Computed values

With r2SCAN ΔSCF on r2SCAN+rVV10 geometries, we obtain for a surface Si atom (bonded to 3 N, and to C of the adsorbate; 0.2 Å below the adsorbate-free surface's top heavy atom) beside intact adsorbed dicobalt hexacarbonyl tert-butylacetylene on bare β-Si3N4 (0001) surface (coverage 0.67 per nm²) (remark: its lab check passed, but had no case like this; the surface is metastable, as it has a lower form; partly dissociated, with a bond stretched by over 18%; at best metastable, as a reacted form is lower; a bond of the surface opens) a Si 2p3/2 binding energy (referenced to the vacuum level of the adsorbate-free surface, calibrated to one measured line) of 106.53 eV, a ΔE_B(Si 2p3/2) relative to the substrate line of -0.28 eV, a Si 2p3/2 CLS in the initial-state approximation, relative to the substrate peak of -0.12 eV and a screening component of the substrate-referenced silicon 2p3/2 binding-energy shift of -0.16 eV.

With PBEsol on HSE06 geometries, we obtain for a Mg_Si-Mg_Si pair in 4H-SiC (4H polytype, charge -1, spin 3/2, on the hexagonal site of Si and the quasi-cubic site of Si, about C1 symmetry) a total spin-up minus spin-down population of the C atoms of 2.65 electrons, a total spin-up minus spin-down population of the Mg atoms of 0.14 electrons and a total spin-up minus spin-down population of the Si atoms of 0.20 electrons.

Calculations on the band of the Mo-O stretch of O bonded to Mo (one mode per cell) at the reacting site after the step O-H* + O-MoO2Cl* → (O)2MoO2* + HCl (earlier: MoO2Cl2 binds at O-H and loses Cl as HCl) on hydroxylated (001) face of monoclinic-phase HfO2 with bridge-bonded OH at an areal density of 7.6 nm⁻² (1.1 nm² cell) with PBEsol (remark: not checked against measurements; the product may have lower forms; rough, from few k-points) yield an absolute IR intensity A per cell (E ∥ surface, both directions summed) of 14 km/mol.

With HISS, we obtain for a V_O-Al_Ga pair in beta-Ga2O3 (on the Ga site with 6 O neighbours at a mean 2.00 Å and the O site with 4 Ga neighbours at a mean 2.01 Å, net spin 0 μB at charge +2 and 1 μB at charge +1, in a metastable form at charge +1) (remark: one charge is never the lowest (negative U); it has rearranged away from the named sites; the pair isn't bound at some charges; the host also self-traps holes; such values missed their lab check) a 0 K emission peak width (FWHM) for capture of a VBM hole by the +1 charge state of 0.56 eV.

With RPBE, we obtain for Co diffusion along the coincidence interface of Cu(111) with O-terminated α-quartz SiO2(0001) (matched at 4:1 surface cells, rotated by 0°, SiO2 strained by 2.8% and 2.8%) (remark: the same calculation in r2SCAN missed its lab check; an idealized interface) a segregation energy, E_seg, with respect to the most stable bulk site in Cu (negative for attraction) of -0.20 eV.

Calculations on the gas-phase ligand-exchange reaction MoO2Cl2 + Ga(CH3)3 → MoO2(CH3)Cl + Ga(CH3)2Cl with ωB97X-D3(BJ) yield a 298 K reaction entropy at 1 bar of 8.5 J/(mol K) and a change in zero-point energy on reaction of 1.2 kJ/mol.

With r2SCAN, we obtain for a Mn_Mg center in MgAl2O4 spinel (space group Fd-3m, No. 227) a μ_Mn in the PAW sphere at defect charge state q = +1 of 3.64 μ_B and a μ_Mn in the PAW sphere at defect charge state q = 0 of 4.45 μ_B.

With r2SCAN+rVV10, we obtain for initially bare Rh(100), after adsorbing 13.9 S per nm² (1.15 nm² cell) (remark: a rebuilt layer, which a real surface needn't reach; its electronic state is in doubt; r2SCAN+rVV10's magnetism here may be an artefact; this method missed its lab check on level shifts) a work function of 5.18 eV and a Φ(modified) − Φ(unmodified) of -0.02 eV.

Calculations on MoF5* on Si-precovered Mo(110), 10.7 Si nm⁻² (1.12 nm² cell) with rev-vdW-DF2 (remark: this method missed its lab check on clean surfaces; a ligand has nearly left the adsorbed molecule; an adsorbed state may be short-lived; it may split as it lands) yield a ΔΔE_ads vs. clean surface (positive = weaker binding) of 1.56 eV.

Calculations on a Cl atom (in Cl4W; bonded to W, and to Ru of the surface) of reacted WCl6 (split into Cl4W (on O and Ru) and 2 × Cl (on Ru)) on Ru(0001) surface with a 1/4 ML p(2×2) oxygen adlayer in hcp hollow sites (coverage 0.99 per nm²) with RPBE ΔSCF on r2SCAN+rVV10 geometries (remark: its lab check passed, but had no case like this; other products may be lower) yield a BE(Cl 2p3/2) relative to the Fermi edge with single-line experimental calibration of 199.12 eV.

Calculations on an O atom (bonded to 1 In and 3 Zn; 2.70 Å from the defect) at interstitial H (charge +1; as a hydroxyl; nearest metals Zn at 2.4 Å, Zn at 2.4 Å, Zn at 2.5 Å, In at 2.7 Å and Zn at 2.7 Å) in amorphous In-Zn-O with In:Zn = 1:5 with r2SCAN (remark: such values missed their lab check; a learned potential made the glass) yield a ¹⁷O quadrupole coupling constant (C_Q) of -2.46 MHz and a quadrupolar asymmetry of 0.69.

With LAK on r2SCAN geometries, we obtain for an O atom (bonded to 1 Ga and 3 Zn; to 1 Ga and 2 Zn without the defect; 3.55 Å from the defect) at an O vacancy (charge +2; the missing O was bonded to 1 Ga and 2 Zn; nearest metals Zn at 1.9 Å, Ga at 2.2 Å, Zn at 2.6 Å, Ga at 3.2 Å and Ga at 3.9 Å) in amorphous Ga-Zn-O with Ga:Zn = 1:2 (remark: such values missed their lab check; a learned potential made the glass; includes a lasting rearrangement of the glass) a ¹⁷O quadrupole coupling constant (C_Q) of 2.90 MHz.

Calculations on gaseous Ni(CO)3(CNMe) (name: tricarbonyl(methyl isocyanide)nickel) with binary-encounter-Bethe (BEB) theory on G0W0 levels//ωB97X-D3(BJ) (remark: not checked against measurements) yield a maximum total electron ionization cross section σ_max of 19.9 Å² and an electron impact energy at maximum σ_ion of 96 eV.

Calculations on an ordered monolayer of the phosphonic acid C12H27O3P (R-PO(OH)2 → RPO3H* + H*, R = dodecyl, H* on a surface anion) on clean rutile GeO2(110) with optB88-vdW on rev-vdW-DF2 geometries (remark: not checked against measurements; sensitive to the slab's thickness; a small difference, which magnifies errors) yield a grafting energy per additional molecule between grafting densities of 2.80 and 3.74 nm⁻² (negative = favourable) of -3.0 eV.

Calculations on Mo(CH3NCH2) adsorbed on Si-terminated Mo3Si(110) precovered with 17.7 Si per nm² (1.35 nm² cell) with rev-vdW-DF2 (remark: the surface itself rearranges; the search may have missed a lower arrangement of the layer) yield a minimum bond length from adsorbed-species molybdenum to surface silicon of 2.49 Å, a shortest bond between an Mo atom of the adsorbate and an Mo atom of the surface of 3.35 Å, a minimum bond length from adsorbed-species nitrogen to surface silicon of 1.92 Å, an internal Mo-C bond length of the adsorbate of 2.21 Å, an internal C-H bond length of the adsorbate of 1.10 Å and an internal Mo-N bond length of the adsorbate of 2.14 Å.

Calculations on CoCl2(ads) → CoCl(ads) + Cl(ads) on Si-terminated CoSi2(111), CH3-precovered at 5.4 nm⁻² (1.12 nm² cell) with rev-vdW-DF2 (remark: this method missed its lab check on clean surfaces' barriers; the saddle has no imaginary mode on a rigid slab; the surface itself rearranges) yield an E_TS relative to the gas-phase reactant of -3.43 eV and a difference in gas-referenced transition-state energy between the covered and clean surfaces (covered − clean) of -0.12 eV.

With ωB97X-D3(BJ), we obtain for the transition state of the gas-phase protolysis Ru(C2H5)Cp(CO)2 + H2O2 → Ru(OOH)Cp(CO)2 + C2H6 (singlet path, step 2 of 2) a magnitude of the imaginary wavenumber of 59 cm-1, a C–O bond length (additional bond between the reactants) of 1.47 Å, a bond order (Mayer) of the additional C···O bonding interaction between the reactants of 0.65 and a q_Hirshfeld (first reactant fragment) of 0.03 e.

Calculations on an ordered monolayer of the sulfonic acid C12H26O3S (R-SO3H → RSO3* + H*, R = dodecyl, H* on a surface anion) on bare monoclinic ZrO2(001) (2.48 molecules per nm², 2 per cell) with rev-vdW-DF2 (remark: this kind of calculation missed its lab check; such changes were mostly too negative; the surface may rebuild to a lower form; includes a rearrangement of the surface) yield a change in work function after coating, taken as the vacuum-level step with band bending neglected of -1.05 eV.

Calculations on an O vacancy near the interface of amorphous HfO2 on amorphous SiO2 (0.3 Å into the amorphous HfO2 from interface 1) with TASK (remark: one site in one model; the glass itself may hold the carrier; the same calculation in HSE06 missed its lab check) yield a thermodynamic transition level ε(0/-1) relative to the valence band maximum of amorphous HfO2 of 4.37 eV and a thermodynamic transition level ε(-1/-2) relative to the valence band maximum of amorphous HfO2 of 4.62 eV.

With r2SCAN ΔSCF on r2SCAN+rVV10 geometries, we obtain for a C atom (in C8H11O2Si; bonded to H and 2 C; one of 5 alike) of the adsorbed product of the step Si-H* + SiPh(OMe)3 → Si-SiPh(OMe)2* + MeOH on Si(100)-(2×1):H with H–Si–Si–H dimers (coverage 0.85 per nm²) (remark: not checked against measurements; the product may have lower forms) an initial-state part of the C 1s shift (relative to C bonded to H and 2 C in gaseous SiPh(OMe)3, a mean over 2 such atoms) of 0.35 eV.

Calculations on the reaction Si-O + NH3 → Si-NH2 + H-O of one molecule with one Si-O bond in a-SiO2 with a low mass density (at one 1.63 Å bond picked for a low transition state and for a low product, with the attacked Si bonded to 4 O, and the leaving O to 2 Si at an angle of 160° to the bond, at the transition state) with r2SCAN+rVV10 (remark: the glass is a bond-switching model) yield an imaginary vibrational frequency with the remaining glass atoms frozen of 122 cm-1, a separation between the Si under attack and the departing O of 2.46 Å, a distance from the molecule-derived N to the attacked Si site of 1.81 Å, a distance between the N of the molecule and the transferred H of 1.08 Å and a distance of the transferred hydrogen atom from the leaving oxygen atom of 1.49 Å.

Calculations on yttrium-doped HfO2, monoclinic P21/c polymorph, 12.5% cation-site substitution, 3.12% of O sites vacant as compensation (clamped to the polar phase's (111) plane at +2% biaxial strain, in its own lowest orientation, one quasi-random Hf28Y4O62 cell) with HSE06 on r2SCAN+rVV10 geometries (remark: not checked against measurements) yield a highest occupied level relative to that of the polar Pca2_1 film, aligned at the anions of -0.17 eV and a ΔE_CBM vs polar Pca21 film (anion alignment) of -0.25 eV.

Calculations on a H_i-O_Se pair in 2H-WSe2 (2H polytype, at the measured lattice, charge 0, C3v symmetry, local vibrational mode: the 4th highest of 4, 2-fold degenerate) with r2SCAN (remark: a nearby empty level may soften the modes too much) yield a H→D isotope shift of the defect's harmonic vibrational frequency of -28.8 cm-1, a harmonic H/D frequency ratio with the defect's H replaced by D of 1.088 and an isotopic shift in harmonic frequency when the defect's ¹⁶O is replaced by ¹⁸O of -15.9 cm-1.

Calculations on randomly distributed substitutional Zn on Si sites in Ni1 Si1 (space group Pnma, No. 62) (6.2 per 100 lattice sites, or 12% of the Si sites) with PBEsol (remark: a cell changed shape, which a film might not allow) yield a density of states at the Fermi level of 0.25 states/(eV atom).